C7H13NO2S2 [P21] / r2SCAN+rVV10 / hydrostatic pressure coefficient of the energy gap -30.6 meV/GPa / computed dE_g/d ln V 0.43 eV / computed logarithmic volume derivative of the minimum direct bandgap 0.20 eV / bulk modulus of elasticity 14.1 GPa
In2IrLi [Fm-3m] / DFT (r2SCAN) / real part of the relative permittivity at 633 nm -1.2 / imaginary permittivity ε″ at 633 nm 7.7